Calculated properties

## niobium(II) sulfide (No. 187)
r2SCAN results
shear modulus: 106 GPa
Young's modulus: 269 GPa

## Co3ScP2 (No. 12)
r2SCAN results
shear modulus: 117 GPa
Young's modulus: 295 GPa

## Eu5Zr3S12 (P-62m)
r2SCAN results
shear modulus: 35 GPa
Young's modulus: 90 GPa

## wurtz-kesterite CZSiS
r2SCAN+rVV10 results
shear modulus: 38 GPa
Young's modulus: 101 GPa